Calculated properties

Task: estimate the r²SCAN result for intermetallic Y2Cu4AgGa3 (P-4m2).
Answer: ε″ (interband, 3 eV) 7.2 and ε″ (interband, 5 eV) 7.3

Q: What does r²SCAN give for HfTaMo (I4mm)?
A: The ε″ (interband, 0.5 eV) is 99, the ε″ (interband, 0.75 eV) is 56, the ε″ (interband, 1 eV) is 30, the ε″ (interband, 1.25 eV) is 17, the ε″ (interband, 1.5 eV) is 14 and the ε″ (interband, 2 eV) is 25.

Q: What does r²SCAN give for intermetallic Sr2Pd2ZnAl (Ibam)?
A: The ε″ (interband, 0.5 eV) is 70, the ε″ (interband, 0.75 eV) is 36, the ε″ (interband, 1 eV) is 29, the ε″ (interband, 1.25 eV) is 23, the ε″ (interband, 1.5 eV) is 18 and the ε″ (interband, 2 eV) is 12.

Task: estimate the r²SCAN result for Co3Si (cobalt silicide) (Fm-3m).
Answer: ε″ (interband, 3 eV) 10 and ε″ (interband, 5 eV) 6.8

Q: What does r²SCAN give for MgHfCuIn (P4mm)?
A: The ε″ (interband, 3 eV) is 23 and the ε″ (interband, 5 eV) is 5.9.

Q: What does r²SCAN give for intermetallic SmZn2Al2 (I4/mmm)?
A: The ε″ (interband, 0.5 eV) is 43, the ε″ (interband, 0.75 eV) is 26, the ε″ (interband, 1 eV) is 25, the ε″ (interband, 1.25 eV) is 34, the ε″ (interband, 1.5 eV) is 27 and the ε″ (interband, 2 eV) is 24.

Task: estimate the r²SCAN result for SrMn3Ge2 (P63/mmc).
Answer: ε″ (interband, 0.5 eV) 27, ε″ (interband, 0.75 eV) 16, ε″ (interband, 1 eV) 15, ε″ (interband, 1.25 eV) 16, ε″ (interband, 1.5 eV) 14 and ε″ (interband, 2 eV) 11

Task: estimate the r2SCAN+rVV10 result for InTi3S6 (indium titanium sulfide) (P-3m1).
Answer: ε″ (interband, 0.5 eV) 6.3, ε″ (interband, 0.75 eV) 16, ε″ (interband, 1 eV) 15, ε″ (interband, 1.25 eV) 9.7, ε″ (interband, 1.5 eV) 10 and ε″ (interband, 2 eV) 16

Task: estimate the r²SCAN result for intermetallic Ca6Mg5Ag (Cmmm).
Answer: ε″ (interband, 0.5 eV) 27, ε″ (interband, 0.75 eV) 7.7, ε″ (interband, 1 eV) 5.5, ε″ (interband, 1.25 eV) 10, ε″ (interband, 1.5 eV) 8.0 and ε″ (interband, 2 eV) 7.4

Q: What does r²SCAN give for Sr2AgZn (P21/m)?
A: The ε″ (interband, 3 eV) is 3.9 and the ε″ (interband, 5 eV) is 2.3.

Q: What does r²SCAN give for SrAuGe (strontium gold germanide) (Pmmm)?
A: The ε″ (interband, 3 eV) is 6.7 and the ε″ (interband, 5 eV) is 6.6.

Q: What does r²SCAN give for TaNb6Sb (tantalum niobium antimonide) (Amm2)?
A: The ε″ (interband, 3 eV) is 19 and the ε″ (interband, 5 eV) is 16.

Task: estimate the r²SCAN result for intermetallic YScPt2 (P4/mmm).
Answer: ε″ (interband, 0.5 eV) 26, ε″ (interband, 0.75 eV) 8.2, ε″ (interband, 1 eV) 5.6, ε″ (interband, 1.25 eV) 8.2, ε″ (interband, 1.5 eV) 12 and ε″ (interband, 2 eV) 8.1

Task: estimate the r2SCAN+rVV10 result for BaScBi (I4/mmm).
Answer: ε″ (interband, 0.5 eV) 18, ε″ (interband, 0.75 eV) 14, ε″ (interband, 1 eV) 9.6, ε″ (interband, 1.25 eV) 8.0, ε″ (interband, 1.5 eV) 6.9 and ε″ (interband, 2 eV) 9.6

Task: estimate the r²SCAN result for intermetallic Ru5CuGa6 (Immm).
Answer: ε″ (interband, 3 eV) 12 and ε″ (interband, 5 eV) 6.8

Q: What does r²SCAN give for intermetallic Au5Al2 (C2/c)?
A: The ε″ (interband, 3 eV) is 8.1 and the ε″ (interband, 5 eV) is 4.6.